Computed values

r2SCAN+rVV10 run on β-Si3N4(0001) (NH2: 6.0 nm⁻², NH: 6.0 nm⁻²), etch step (*N)2SiF2 + HF(g) + MeOH(g) → (*N)SiF3 + *NH + CH3OH(g) (HF breaking the Si-N back bond, with MeOH as the proton's relay; once the site has reacted with 1 HF; the site also has a dative bond to *NH2), 1.50 nm² cell (remark: not checked against measurements; a lower adsorbed state, with the proton already passed, may exist) finished: combined adsorption energy E_ads of both molecules in the pre-reaction complex (negative if favourable) = -1.36 eV
r2SCAN+rVV10 run on free-standing (110) slab of monoclinic (P21/c) Hf0.5Zr0.5O2 with 8 cation layers, Hf and Zr in alternate planes, at -3% biaxial strain, bare (remark: not checked against measurements) finished: mean cation Bader charge Q_B in cation layer 7 from the higher-vacuum-level side = 2.63 e, mean cation Bader charge Q_B in cation layer 8 from the higher-vacuum-level side = 2.57 e
r2SCAN ΔSCF run on TiN(001)/a-ZrO2/TiN(001) stack with 5.2 extra O atoms per nm², Zr atom (bonded to 7 O at 1.99 to 2.79 Å; bonded to the added O; 3.6 Å into the amorphous ZrO2 from the electrode's outer plane) at interstitial O (1.7 Å into the amorphous ZrO2 from the electrode's outer plane) in a stack (remark: atoms' shifts narrowly missed their lab check; one small model of the interface; includes a wider rearrangement of the stack; atoms move off their sites; the shift's zero is unsure by a few tenths of an eV) finished: Zr 3d binding energy shift with respect to the average in defect-free amorphous ZrO2 at 3–5.5 Å from the metal = -0.52 eV
harmonic transition-state theory on r2SCAN+rVV10//rev-vdW-DF2 run on dissociation of adsorbed CH2C into adsorbed CHC and H on Ru(0001) (remark: the same calculation in rev-vdW-DF2 missed its lab check on barriers) finished: log10(k_1/s⁻¹), forward step, T = 200 °C = 6.7, log10(k_1/s⁻¹), forward step, T = 300 °C = 7.8, log10(k_1/s⁻¹), forward step, T = 400 °C = 8.7, log10(k_rev/s⁻¹) at 300 °C, per site at unit coverages = 5.1